DFT results

crystal & symmetry & system & functional & remark & result \\
\hline
the reaction CH3CH2I* → CH2CH2I* + H* on Ni(111) & - & - & harmonic transition-state theory on rev-vdW-DF2 & this method missed its lab check on barriers; further bonds break past the saddle & lg(k$_{fwd}$/s⁻¹) at 200 °C 4.6; lg(k$_{fwd}$/s⁻¹) at 300 °C 6.0; lg(k$_{fwd}$/s⁻¹) at 400 °C 7.0; common logarithm of the rate constant of the back reaction in s⁻¹ per site, at 300 °C and unit coverages 12.3; log₁₀ of the surface reaction probability per collision from the gas phase at 300 °C -0.9 \\
rock-salt YP & Fm$\bar{3}$m, no. 225 & - & RPBE + Boltzmann transport with electron-phonon scattering & the same calculation in r2SCAN missed its lab check & phonon-limited electrical resistivity at 295 K 30.9 μΩ-cm; carrier mean free path of the electrons at 295 K, as the ρλ product over the electron-phonon resistivity 25.1 nm \\
GaAl7N8 & Cm & As on N's site, an ordered alloy, on the 2a site with 3 Al + 1 Ga neighbours at a mean 1.91 Å & DD-RSH-CAM & - & transition level ε(0/+) measured from the VBM 1.71 eV; transition level ε(0/+) measured down from the CBM 4.27 eV \\
amorphous form of TaB$_2$ & - & without spin polarization & RPBE on rescaled r2SCAN cells & not checked against measurements; a learned potential made the glass & volumetric mass density 11.00 g/cc \\
monoclinic CuAl & C2/m, no. 12 & off-center H on the Al site, crystallographic position 2d, occupied by Al in the ideal crystal, for the cell choice having β = 125° & r2SCAN + defect scattering theory & not checked against measurements & direction-averaged residual resistivity per atomic percent in the dilute limit 6.53 μΩ cm per at.%; dilute-limit defect resistivity per at.% for current along a 8.36 μΩ cm per at.%; specific residual resistivity along the b axis (dilute limit) 5.23 μΩ cm per at.%; c-axis residual resistivity per atomic percent in the dilute limit 5.83 μΩ cm per at.% \\
bare Si$_{0.5}$Ge$_{0.5}$(100)-p(2×2) with asymmetric dimers & - & recoil ejection of Ge from the surface, kick along the outward normal to the Ge atom, which has 2 Ge-Ge and 1 Ge-Si bonds to the surface and is outermost, 1.22 nm² cell at 0 K, one trajectory after a recoil of 7.518 eV & r2SCAN molecular dynamics & - & maximum restoring force on the Ge atom 3.23 eV/Å; upward displacement of the Ge atom at maximum force 1.12 Å; polar angle of the outgoing velocity as the Ge comes free 52 degrees; parallel kinetic energy E$_∥$ of Ge on clearing the surface 0.57 eV; slab kinetic energy as the Ge atom clears the surface 0.55 eV; maximum atomic displacement in the slab as the Ge atom clears the surface 0.86 Å \\
Ag in place of one Ru atom 0.8 Å below the stepped Ru(10-15) surface & - & - & BEEF-vdW on rescaled rev-vdW-DF2 geometries & the same calculation in rev-vdW-DF2 missed its lab check on pure metals & substitution energy of Ag for Ru relative to bulk Ag and bulk Ru 0.42 eV; energy of the impurity at this site relative to the same kind of site 3.9 Å deep (negative means more stable here) -1.35 eV \\
bare ($\bar{1}$11) surface of monoclinic HfO$_2$ & - & surface Hf atom (bonded to 5 O, and to 2 F of the adsorbate; 0.8 Å below the adsorbate-free surface's top heavy atom) beside reacted WF6 (split into F5W (on Hf and O) and F (on Hf)), adsorption density 0.76 nm⁻² & r2SCAN ΔSCF on r2SCAN+rVV10 geometries & its lab check passed, but had no case like this; other products may be lower; less sure for a transition metal in a compound & Hf 4f7/2 binding energy shift relative to the substrate peak 0.59 eV; initial-state contribution to the Hf 4f7/2 core-level shift relative to the substrate peak 0.41 eV; final-state component of the Hf 4f7/2 CLS (referenced to the substrate line) 0.18 eV \\
amorphous In-Ga-Zn-O (In:Ga:Zn = 3:1:1) & - & O atom (neighbours In at 2.14 Å (which has 5 O), In at 2.22 Å (5 O), In at 2.32 Å (4 O), In at 2.33 Å (6 O); 2.74 Å from the defect) at an O vacancy (charge +1; the missing O was bonded to 1 In and 3 Zn; nearest metals In at 2.1 Å, Zn at 2.2 Å, Zn at 2.5 Å, Zn at 2.7 Å and Zn at 3.3 Å) & LAK on r2SCAN geometries & a learned potential made the glass; it may ionize in a larger cell; this form is never the stable one in HSE06 & s-orbital spin population in the atom's PAW sphere 0.012 electrons; p-projected spin density integrated over the atomic PAW sphere 0.046 electrons \\
gaseous MgO & - & name: magnesium monoxide & r2SCAN-D4//ωB97X-D3(BJ) & not checked against measurements & vertical ionization energy 7.72 eV; adiabatic ionization energy 7.70 eV; adiabatic electron affinity E$_{ea}$ 1.81 eV; vertical electron detachment energy of the anion 1.84 eV \\
reaction Cu(hfac)2* → Cu(hfac)* + hfac* on Al-terminated θ-CuAl2(001) precovered with 0.5 hfac per nm² & - & 1.83 nm² cell, hfac: hexafluoroacetylacetonate & rev-vdW-DF2 & this method missed its lab check on clean surfaces' barriers; the surface itself rearranges; no saddle was found on the path; the top lies below the separated reactants or products & energy of the highest point on the proposed path relative to the gas-phase reactant -5.84 eV; highest energy along the proposed pathway minus the clean-surface value, both relative to the gas phase -0.04 eV \\
initially bare (110)-oriented rutile TiO$_2$ after a surface uptake of 7.8 × 10¹⁴ HF/cm² & - & removal of one surface atom as H2O(g), lateral cell area of 1.15 nm² & HSE06//r2SCAN+rVV10 & not checked against measurements; a rebuilt layer, which a real surface needn't reach; an upper bound; sensitive to the slab's thickness & energy of removal at the most favourable site found, using surface ligands where any are needed 0.58 eV \\
gaseous WCp(CO) & - & name: carbonyl(cyclopentadienyl)tungsten & ωB97M-V without VV10//ωB97X-D3(BJ) & a ground state's spin is unsure & net dipole moment 3.70 D \\
OH-covered Cu$_2$O(100) (5.6 bridging OH per nm²), a model for native Cu oxide & - & reaction O-H* + Mo(NtBu)2(NMe2)2 → O-Mo(NtBu)2(NMe2)* + HNMe2 (Mo(NtBu)2(NMe2)2 = bis(tert-butylimido)bis(dimethylamido)molybdenum), lateral cell area: 1.43 nm² & r2SCAN+rVV10 & - & d_Mo-O (new bond, product state) 1.91 Å \\
F-decorated O vacancy near the interface of amorphous HfO$_2$ on amorphous InGa$_3$Zn$_2$O$_8$ & - & 0.7 Å into the a-InGa$_3$Zn$_2$O$_8$ from interface 2 & HSE06 & one site in one model & net spin moment, q = +1 0.00 μ_B; d$_{min}$ of the F atom (bond to Ga, q = +1) 2.092 Å; intrinsic atomic orbital charge, F atom, q = +1 -0.57 e \\
orthorhombic La$_3$Ni$_3$Zn & Cmcm, no. 63 & r2SCAN-optimized geometry with lattice parameters a < b < c & r2SCAN+SOC & - & areal ballistic conductance for transport normal to the (111) plane 0.411 ×10¹⁵ S/m² \\
diamond cubic Si & Fd$\bar{3}$m, no. 227 & Os interstitial, charge 0, spin 1, about Td symmetry, nucleus: Si with 4 Si at 2.35 to 2.36 Å, 8.17 Å from the atom with the most spin, mean of 12 alike & HSE06 & - & net spin within the atom's Voronoi cell 0.003 electrons; p-projected spin magnetization within the atom's PAW sphere 0.001 electrons \\
OH-terminated amorphous SiO$_2$ (4.1 OH nm⁻²) & - & reaction [CH3O3S]* + Ru(tmm)(CO)3 → [CH3O3S]Ru(tmm)(CO)2* + CO (Ru(tmm)(CO)3 = tricarbonyl(trimethylenemethane)ruthenium) at a full inhibitor layer of methanesulfonic acid (bound by MeSO3H + OH* → CH3SO3* + H2O; 3.4 per nm²), 1.45 nm² surface unit cell, gas-phase pressure of 10 Pa & transition-state theory on optB88-vdW//r2SCAN+rVV10 & not checked against measurements; from a constrained structure, not a true saddle; one patch of a glass that a learned potential made; the slab has a lower form; with estimated vibrations & Arrhenius activation energy of the reaction from the adsorbed state at 250 °C 2.28 eV; log10 of the first-order rate constant for reaction of the adsorbed species, in s⁻¹, at 250 °C -10.1; base-10 logarithm of the reverse rate coefficient in s⁻¹ at 250 °C 8.6; log10 of the probability of reaction per gas-surface collision at 250 °C -20.7 \\
amorphous ternary oxide containing indium and zinc in a mole ratio of 2 to 1 & - & O atom (bonded to 2 In and 1 Zn; to 3 In and 1 Zn without the defect; 1.82 Å from the defect) at an O vacancy holding one H (charge +1; as H on metal; the missing O was bonded to 3 In and 1 Zn; nearest metals Zn at 2.2 Å, In at 2.2 Å, In at 2.3 Å, In at 2.3 Å and Zn at 3.4 Å) & LAK on r2SCAN geometries & such values missed their lab check; a learned potential made the glass & ¹⁷O C_Q 4.12 MHz \\
the aqueous cleavage of the Ga-As bond of Ga(OH)2(H2O)-AsH2 (a cluster model of GaAs) by H3PO4 & - & 3 further explicit waters, etchant at 1 mol/L, a path on which the metal first binds the new group & ωB97M-V/SMD//B3LYP-D4 & this method missed its lab check; includes the metal's uptake of water; the metal may hold too few waters & ΔG$_{RC}$ relative to isolated reactants (T = 25 °C) -16.2 kJ/mol; Gibbs free energy of the first transition state (Ga-O bond formation) relative to the separated reactants at 25 °C 9.5 kJ/mol; Gibbs energy change at 25 °C from the separated reactants to the first intermediate (bond uncleaved, metal bearing a new group other than water) -35.5 kJ/mol; free energy of the second transition state (2 hydrogen transfers) with respect to the isolated reactants at 25 °C 37.5 kJ/mol; second-intermediate free energy referenced to the free reactants (bond not yet broken, entering group other than water bonded to the metal, 25 °C) 4.7 kJ/mol; G(product complex) − G(separated reactants) at 25 °C -17.0 kJ/mol \\
amorphous HfO$_2$ film on a monolayer of MoS$_2$ & - & Hf atom (bonded to 6 O at 1.99 to 2.27 Å; 2.6 Å from the defect's centre; 5.1 Å into the amorphous HfO2 from the interface) at interstitial H (charge +1; 5.9 Å into the amorphous HfO2 from the interface) in a stack & HSE06 ΔSCF on HSE06+D3(BJ) geometries & atoms' shifts narrowly missed their lab check; one small model of the interface; the frozen core made Hf's shifts 21% too large in test molecules & Hf 4f chemical shift from the average binding energy in the bulk-like region of the amorphous HfO$_2$ in the absence of the defect 0.25 eV \\
dissociative electron ionisation of an isolated SnCl(OH) molecule into SnCl⁺, neutral OH and 2 outgoing electrons & - & - & r2SCAN-D4//ωB97X-D3(BJ) & not checked against measurements & thermodynamic energy threshold E$_{thr}$ at 0 K 11.19 eV \\
Ta on Mo's site beside a vacancy of S in free-standing monolayer 2H-MoS2 & - & - & r2SCAN+rVV10 & not checked against measurements & formation energy when neutral (from bcc Ta, bcc Mo and α-S) 2.48 eV \\
thermal ALD of Cu on Cu(111) from Cu(dmap)2, then Zn(C2H5)2 & - & doses: 10 Pa for 2 s then 100 Pa for 10 s, with 5 s purges, dmap: 1-dimethylamino-2-propoxide & a mean-field microkinetic model on r2SCAN+rVV10//rev-vdW-DF2 (worse than guessing on published processes) & this model missed its lab check; the precursor already loosens a ligand as it lands; the model has no sink for the precursor's carbon, so any that stays limits growth; unlimited, CVD-like growth from an endless supply of gas, off the film's composition, with solid Cu5Zn8 favoured; the co-reactant alone keeps depositing its own metal & net Cu gain per ALD cycle at a substrate temperature of 100 °C 330 atoms/nm² \\
AuCu3-type ScIn$_3$ & Pm$\bar{3}$m, no. 221 & r2SCAN-relaxed structure & r2SCAN + Boltzmann transport with a constant mean free path & this method missed its lab check & ordinary R$_H$ at 295 K (low-field limit, negative if electron-like) -1.64 ×10⁻¹⁰ m³/C \\
interstitial hydrogen in amorphous indium gallium zinc oxide (In:Ga:Zn = 1:1:2) & - & independent structural model 3 with 162 atoms & r2SCAN + transition-state theory & a learned potential made the glass; the activation energy is too high, to judge by measurements & E$_a$(D) of the defect (q = +1, 100–400 °C) 0.99 eV; log10 of the frequency factor D$_0$ for diffusion in cm²/s, charge +1, 100–400 °C -1.6 \\
pseudomorphic Al on Rh(110) & - & - & r2SCAN+rVV10 & - & biaxial coherency strain relative to the film's own unstrained face-centered cubic (110) plane (positive in tension) -5.0 % \\
low-density amorphous InGaZnO$_4$ (5.53 g/cm³) & - & O atom (bonded to 2 In, 1 Ga and 1 Zn; 3.73 Å from the defect) (the lower in shift of 2 such) at interstitial H (charge +1; as a hydroxyl; nearest metals Zn at 2.3 Å, Zn at 2.4 Å, In at 2.5 Å, Ga at 2.7 Å and Ga at 3.4 Å) & r²SCAN & not checked against measurements; a learned potential made the glass; without the cell's charged background, about 0.2 eV higher per unit of positive charge; with the core hole its sign may differ & O 1s binding energy shift without final-state effects, relative to the O average in the defect-free film 0.24 eV; initial-state chemical shift of the O 1s XPS binding energy from the same atom's defect-free value 0.08 eV \\
cubic In$_2$O$_3$ & - & Ar interstitial, growth conditions chosen to minimise the dopant's formation energy, Ar chemical potential 0 eV referenced to the element & r2SCAN with HSE06 band edges & a lower state may be missing; not checked against measurements & charge-state 0 formation energy (E$_F$ at the VB maximum) 5.16 eV; defect formation energy with E$_F$ halfway between the VBM and CBM 5.16 eV \\
amorphous ternary oxide containing indium and zinc in a mole ratio of 1 to 3 & - & Zn atom (neighbours O at 1.93, 1.96, 1.96 and 2.06 Å; nearest metal Zn at 2.63 Å; 2.61 Å from the defect) at interstitial H (charge +1; as a hydroxyl; nearest metals Zn at 2.4 Å, Zn at 2.5 Å, Zn at 2.6 Å, In at 2.7 Å and Zn at 2.8 Å) & r²SCAN & such values missed their lab check; a learned potential made the glass; includes a lasting rearrangement of the glass & ⁶⁷Zn quadrupole coupling C_Q (eQV_zz/h) 25.6 MHz; electric field gradient asymmetry parameter 0.59 \\
monoclinic (P21/c) Hf0.75Zr0.25O2 with Sr on 3.12% of the cation sites and compensating vacancies on 1.56% of the O sites & - & stress-free, one quasi-random Hf23Zr8SrO63 cell & r²SCAN & not checked against measurements & shortest edge length of the pseudo-cubic unit cell 5.135 Å; intermediate pseudocubic lattice parameter 5.208 Å; longest pseudocubic lattice parameter 5.314 Å \\
interstitial C near the interface of SiO2 on the polar faces of 4H-SiC & - & 3.3 Å into the amorphous SiO2 from interface 1, the Si face, (0001), of 4H-SiC against SiO2, bonded to 1 O + 1 Si at charge +2, bonded to 1 O + 2 Si at charge -2, Fermi level at the VBM of 4H-SiC, against graphite & HSE06 & one site in one model; includes a wider rearrangement of the stack; not checked against measurements & formation energy for a defect charge of +2 3.82 eV; formation energy for a defect charge of 0 4.64 eV; formation energy for a defect charge of -1 7.35 eV; formation energy for a defect charge of -2 11.37 eV \\